First-principles data

tetragonal Ba2Mg3ZnGe4 in P-4m2
functional: DFT (r2SCAN)
mean Bader basin volume (Ba): 27.6 Å³
mean Bader basin volume (Mg): 7.3 Å³
mean Bader basin volume (Zn): 19.1 Å³
mean Bader basin volume (Ge): 35.7 Å³